- N_O defect in melt-quenched amorphous InGaZnO4 (quench rate: 270 K/ps), O site, pre-defect nearest-neighbor distances 1.87 Å (Ga), 1.92 Å (Ga), 2.18 Å (In), 2.22 Å (Zn): HSE06 (relaxed in HSE06) (remark: a learned potential made the glass; not checked against measurements, and a related check on crystals missed; one site in one model; may include the glass's own relaxation) E_CBM - E(−1/0) 1.00 eV, acceptor ionization energy (−1/0) 1.38 eV